First-principles data

Ba2CuGe3 [Fmmm], neutral Ba vacancy (next to 2 Cu and 10 Ge), 24-atom cell, from the pure elements by r²SCAN -> formation energy E<sub>f</sub> 3.56 eV
MgCd2Zn3Te6 [Pmm2], neutral Zn vacancy (site 2 of 3), 24-atom cell, from the pure elements by GGA-PBEsol -> formation energy E<sub>f</sub> 2.38 eV
Cd<sub>4</sub>Hg<sub>2</sub>Se<sub>5</sub>Te [P3m1, No. 156], neutral mercury vacancy (V<sub>Hg</sub>) (site 1 of 2), 48-atom supercell, elemental reference states by r²SCAN (remark: doubtful) -> formation energy E<sub>f</sub> 2.15 eV
Br<sub>2</sub>Cs<sub>2</sub>ORb<sub>2</sub> [I4/mmm, No. 139], neutral bromine vacancy (V<sub>Br</sub>), 35-atom supercell, elemental reference states by PET-OMat-S (machine-learned potential) -> formation energy E<sub>f</sub> 3.98 eV
AuC<sub>2</sub>SnZr<sub>4</sub> [P-6m2, No. 187], neutral hydrogen at an interstitial site (H<sub>i</sub>), 32-atom supercell, elemental reference states by r²SCAN -> formation energy E<sub>f</sub> 0.29 eV
Ga<sub>2</sub>La<sub>5</sub>Ru<sub>3</sub> [I2<sub>1</sub>3, No. 199], neutral lanthanum vacancy (V<sub>La</sub>) (16-fold site), 40-atom supercell, elemental reference states by HSE (remark: doubtful: it includes the strain energy of another functional's geometry) -> formation energy E<sub>f</sub> 3.13 eV
Au<sub>4</sub>Ba<sub>3</sub>Pd<sub>4</sub> [I-42m, No. 121], neutral hydrogen at an interstitial site (H<sub>i</sub>), 33-atom supercell, elemental reference states by r2SCAN+SOC (remark: doubtful: it includes the strain energy of another functional's geometry) -> formation energy E<sub>f</sub> -0.05 eV
ScGeSb3Te7 [P3m1], neutral Te vacancy (site 4 of 7), 36-atom cell, from the pure elements by DFT-LDA (remark: doubtful: it includes the strain energy of another functional's geometry) -> formation energy E<sub>f</sub> 2.18 eV